Simulation summary

1. Th2SiGeO8 in I-4m2: r2SCAN+D3(BJ) electron effective mass m* 0.74 mₑ
2. Sn3S2Se4 in Cm, #8, 2D form, 2 layers: DFT (PBEsol) (remark: doubtful) electron effective mass m* 0.32 mₑ
3. La2ScInO6 in P21/c: DFT (PBEsol) (remark: doubtful) electron effective mass m* 0.82 mₑ
4. Sc2InAl2N5 in C2/m, #12: DFT (PBEsol) electron effective mass m* 0.55 mₑ